Calculated properties

Formula; Symmetry; Case; expt.; Method; Remark; Result
Ta3CN2; Cm, No. 8; O-on-N substitution (ON) (site 1 of 2), 1-in-12 replacement; -; PBEsol; -; substitutional energy -1.47 eV
rutile-type tungsten dioxide; -; (100) facet, film thickness 7.5 Å; -; PET-OMAD-S (machine-learned potential); -; surface formation energy 1.67 J m⁻²
tetragonal diiron boride; I4/mcm, No. 140; neutral vacancy on the B sublattice (VB), 24 atoms/cell; -; r2SCAN; -; "average outward displacement of the defect's nearest neighbors -0.015 Å; maximum atomic displacement in the host lattice 0.089 Å"
Ga2AsSb; R3m, No. 160; neutral vacancy on the Ga sublattice (VGa) (next to 4 As), 32 atoms/cell; -; r2SCAN+D3(BJ)-ATM; -; D(E) averaged from about 0.4 eV below to about 0.4 eV above E_F 0.233 states/eV per atom
cubic spinel cadmium chromite; -; In-on-Cd substitution (InCd), 1-in-4 replacement; -; SCAN; doubtful: it includes the strain energy of another functional's geometry; substitutional energy 0.74 eV
rock-salt YN; Fm-3m; (110) surface, 10.3 Å film; -; PBEsol; -; ionization potential (IP) 2.88 eV
Pt4Se5STe2; -; sheet; -; PBE; doubtful: it includes the strain energy of another functional's geometry; ΔH_f -0.31 eV atom⁻¹
CdS; P63/mmc; (11-20) surface, 11.5 Å film; -; SevenNet-l3i5 (machine-learned potential); -; surface formation energy 0.20 J m⁻²
Si4GeC3; P-43m, No. 215; -; -; LDA; doubtful; D(E) averaged from about 0.4 eV below to about 0.4 eV above E_F 0.107 states/eV per atom
Al2GaBNP3; Amm2, No. 38; -; -; MACE-MPA-0 (machine-learned potential); -; average volume per atom 15.8 Å3/atom
SnCd2Se2Te; P3m1, No. 156; (11-20) facet, film thickness 6.3 Å; -; PBEsol; -; D(E) averaged from about 0.2 eV below to about 0.2 eV above E_F 0.301 states/eV per atom
RbInS2; I4/mcm, No. 140; neutral vacancy on the S sublattice (VS), 32 atoms/cell; -; HSE06@PBE; -; "computed largest E_g near the Fermi energy 2.174 eV; computed E_LUMO − E_HOMO 2.174 eV"
Zn3Si2GeN6; P31m; Al substituting for Si, 1 in 6; -; r2SCAN; doubtful: the moment doesn't fit the electron count, so bands are partly filled on this k-mesh; "cell spin magnetic moment 0.582 μB; highest spin moment of any atom 0.103 μB"
HfSiO4 (hafnium silicate); Cmmm, No. 65; (010) facet, film thickness 6.6 Å; bulk HfSiO4 (amorphous): band gap = 6.0 eV; PBE; -; computed E_gap 2.19 eV
Y2ScAlO6; R3; -; -; PBEsol; -; "average ε_∞ 4.293; isotropically averaged refractive index n(λ → ∞) 2.072; extraordinary minus ordinary refractive index -0.058"
TiMoC; P3m1, No. 156; -; -; PBE; -; lowest ω_opt(Γ) (< 0 if imaginary) 170.9 cm⁻¹